Calculated properties

Task: estimate the r2SCAN on r2SCAN+rVV10 geometries result for a free-standing (100) film of 6 cation layers cut from polar orthorhombic (Pca21) HfO2 (polar axis c, with 2 × (O replaced by NH) on each face per 25 Å² cell) (remark: not checked against measurements; the bare film is only metastable).
Answer: reaction energy ΔE per replacement of O with NH on the pristine film, consuming NH₃ and releasing H₂O (negative if favourable) 1.111 eV

Q: What does one-shot HSE06 on r2SCAN+rVV10 orbitals and geometries give for a free-standing ZrO₂ slab (parent phase: polar orthorhombic Pca21, orientation: (101), cation layers: 12) (c-axis polarization, 37 Å² cell, 3 H₂O added to each surface, 1 H⁺ relocated from the positively poled to the negatively poled surface) (remark: not checked against measurements; rough, as the bare film leaves this phase)?
A: The cumulative H₂O adsorption energy per cell on the initially bare film (negative if energetically favoured) is -7.300 eV.

Task: estimate the LDA on r2SCAN+rVV10 geometries result for a slab model of the antipolar orthorhombic Pbca Hf₀.₅Zr₀.₅O₂ (100) surface (free-standing, 6 cation layers) (planes indexed in a 10.0 × 5.2 × 5.1 Å lattice, alternating hafnium and zirconium planes, oxygen adatoms bound as peroxide at 1 per 27 Å² on each face) (remark: not checked against measurements; the bare film is only metastable).
Answer: peroxide formation energy per added O, referenced to the clean slab and O₂ (negative = exothermic) -0.025 eV